When KInP (C2/m) is calculated with HSE06, the calculated bandgap energy is 1.2 eV.

When RbCdAuSe2 (Cmme) is calculated with HSE06, the calculated bandgap energy is 2.5 eV.

We ran HSE06 on Ca2NpO4 (Pbam) and found that its calculated bandgap energy is 3.5 eV.